When Zn6S3TeSe2 (space group C2, No. 5) is calculated with GGA-PBEsol, the bulk elastic modulus is 68 GPa.

When ZnCd3Mg2Se6 (space group P-4m2, No. 115) is calculated with optB88-vdW, the orientationally averaged effective hole mass (harmonic average) is 0.295 m0.